Calculated properties

Compound & Space group & System & Method & Remark & Result \\
\hline
Cd$_7$Mg$_{24}$TlPS$_{31}$ & R3m & - & r²SCANh & - & calculated band gap with spin-orbit coupling 1.77 eV; density 2.89 g/cm³; energy above competing phases 68 meV/atom \\
Rh7CuGe8 & Pm & (011) surface & r2SCAN & on the first side of (011), nearest to Rh & barrier to splitting gaseous H2 in r2SCAN 0.07 eV \\
Ca3Zn2As2Se2 & R-3m & (0001) surface & r²SCAN+rVV10 & - & surface energy 0.68 J/m² \\
Cr$_2$Li$_2$O$_7$ & P-3 & - & r²SCAN+rVV10 & - & shear modulus 25 GPa; Young's modulus 66 GPa \\
NiGeO3 & R-3 & (0001) surface & r²SCAN+U & - & surface energy 1.05 J/m² \\
FeY$_2$SbO$_7$ & Imma & (011) slab & r²SCAN+U & may be polar & surface energy 1.30 J/m² \\
Ru$_4$GeSi$_3$ & R3 & neutral missing Si atom, Si-rich growth conditions & r2SCAN & - & defect formation energy 2.91 eV \\
NbTiTe$_4$ & C2/m & - & r²SCAN+D4 & - & exfoliation energy 18.6 meV/Å²; exfoliation energy without the dispersion term 6.4 meV/Å² \\
Al$_2$Ga$_2$NbZr & C2/m & - & r2SCAN & - & energy of formation -0.46 eV per atom \\
IrSbS & Pca21 & - & derived from a search for surface states (r²SCAN) & - & share of the crystal's semilocal gap that the face keeps 65 % \\
Lu$_3$Ba$_4$NaH$_6$O$_6$ & I4/mmm & - & r2SCAN & - & net moment 0.00 μB per atom \\
Mg$_3$S$_3$Cl$_4$ & Cm & - & r2SCAN & - & volume 23.0 Å³ per atom \\
SnBeCuNaS$_4$ & I-4 & (110) slab & r2SCAN & - & surface energy 0.42 J/m² \\
Mg$_3$Zn$_{16}$AlO$_{21}$H$_{20}$F$_{19}$ & P1 & - & r2SCAN & - & bulk modulus 108 GPa \\
YZrAs2 & R-3m & - & r2SCAN & - & bulk modulus 103 GPa \\
Hf$_2$InGeTe$_2$ & P6$_3$/mmc & - & r²SCAN+rVV10 & - & density 8.73 g/cm³; energy above competing phases 39 meV/atom; cohesive energy 4.88 eV/atom; states at Fermi level 0.29 per eV per atom \\
SrPbSiO5 & C2/c & - & HSE06 & - & calculated band gap 3.11 eV \\
Pt$_3$Ni$_5$ & Cmmm & (221) slab & r2SCAN & - & work function 4.97 eV \\
W$_4$V$_2$O$_{17}$ & C2/m & - & r2SCAN & - & bulk modulus 42 GPa \\
MgLaSrPN$_4$ & I-4 & - & r²SCAN+U ΔSCF, scaled to measurement & - & estimated energy of Ce³⁺'s lowest 4f-5d absorption 2.55 eV \\
NaGe & I4$_1$/a & (310) slab & r2SCAN & - & surface energy 0.40 J/m² \\
Li2ZnSiSe2S2 & Pmn21 & - & r2SCAN & - & shear modulus 18 GPa; Young's modulus 48 GPa \\
UN & R-3m & (0001) slab & r²SCAN+rVV10 & - & surface energy 2.52 J/m² \\
Ti$_5$Cu$_2$O$_{11}$ & P-1 & - & r2SCAN & - & volume 12.9 Å³ per atom \\